DFT results

α-cristobalite SiO2(101) with 4.9 single silanols per nm², band of the Si-O stretch of OH bonded to Hf and Si (one mode per cell) at the reacting site after the step Hf-O-H* + InMe3 → Hf-O-InMe2* + CH4 (earlier: HfCl4 binds at O-H and loses Cl as HCl, then H2O replaces the grafted group's Cl with OH, releasing HCl (three times)), 1.6 nm² cell by GGA-PBEsol (remark: not checked against measurements; noisy force constants; the product may have lower forms; rough, from few k-points) → in-plane IR intensity per cell (x + y) 190 km/mol